AgIn5S8 (F-43m) (+1% biaxial strain in the (001) plane) was studied in PW91, where its atomic volume equals 24.2 Å3/atom.